Computed values

When the (100) surface of BeTl2SiTe4 (space group I-42m) (12.5 Å film) is calculated with DFT-LDA, the electron affinity is 5.01 eV. We ran DFT (r2SCAN) on PtRh2 (0001) (space group P-3m1, trigonal) (13.2 Å thick film) and found that its mean distance to the nearest neighbour is 2.697 Å, its distance between the film's outermost nuclei is 11.05 Å and its shortest distance between two atoms is 2.659 Å. We ran DFT (r2SCAN) on a neutral Se vacancy (site 2 of 3) in Pb7Se3Te4 (space group Cm) (42-atom cell) and found that its mean outward shift of the defect site's first shell of neighbours is -0.109 Å and its largest shift of a host atom is 0.342 Å. We ran DFT-LDA on O4SeTe (space group Pmc21, orthorhombic) and found that its mean electron effective mass is 0.85 m_e. We ran DFT (r2SCAN) on BaBiLaNiO6 (space group Cm, monoclinic) and found that its lattice constant a is 9.899 Å, its lattice constant b is 5.752 Å and its lattice constant c is 5.828 Å. We ran DFT (r2SCAN) on CrCoNiPt (space group Pmmm) and found that its net magnetic moment is 1.08 μB/atom. When a neutral Cs vacancy in Cs2IrO6Pd (space group P-3m1, trigonal) (calculated in a cell of 30 atoms) is calculated with DFT (r2SCAN) (remark: not the ground state), the mean outward shift of the defect site's first shell of neighbours is 0.011 Å and the largest shift of a host atom is 0.098 Å. We ran DFT (PBEsol) on Hf2CoN2 (space group Fmmm) and found that its volume is 11.3 Å³/atom.